{"formula": "α-cristobalite SiO2(101) with 4.9 single silanols per nm²", "case": "band of the O-H stretch of hydrogen-bonded OH bonded to Hf and Si (one mode per cell) at the reacting site before the step O-HfCl3* + N2H4 → O-HfCl2(NHNH2)* + HCl (earlier: HfCl4 binds at O-H and loses Cl as HCl), 1.6 nm² cell", "xc": "r²SCAN+rVV10", "mean length of the bonds involved in the stretch [angstrom]": 0.978, "interatomic force constant along the bond axis, from the Cartesian Hessian [eV/Å²]": 42.9, "H···O hydrogen-bond length [angstrom]": 2.15}
{"formula": "H-terminated Si(001)-(2×1)", "case": "band of the Ge-H stretch of GeH bonded to Ge and two Si (2 modes per cell) at the reacting site after the step H* + H* → H2(g) (with one atom from each of two neighbouring top atoms that aren't dimerised (GeH-H and GeH-H); each site atom also has an outer H), supercell cross-section 2.4 nm²", "xc": "GGA-PBEsol", "remark": "the product may have lower forms", "mean length of the bonds involved in the stretch [angstrom]": 1.546}
{"formula": "β-Si3N4(0001) (NH2: 6.0 nm⁻², NH: 6.0 nm⁻²)", "case": "band of the antisymmetric Si-N stretch of N bonded to two C and Si (one mode per cell) at the reacting site after the step N-H* + SiMe2(NMe2)2 → N-SiMe(NMe2)2* + CH4, supercell cross-section 1.5 nm²", "xc": "rev-vdW-DF2", "remark": "the product may have lower forms", "mean length of the bonds involved in the stretch [angstrom]": 1.750}